Calculated properties

Within r²SCAN, a regular C-C bond with added N near the interface of SiO2 on the polar faces of 4H-SiC (model 4) (1.1 Å into the 4H-SiC from interface 1, the Si face, (0001), of 4H-SiC against SiO2) (remark: one site in one model; the defect moves or rebonds away from this site; the passivant doesn't stay bonded at the defect; includes a wider rearrangement of the stack; not checked against measurements) is found to have a binding energy (positive if bound) relative to a free N atom (charge +1 before and after) of 6.16 eV.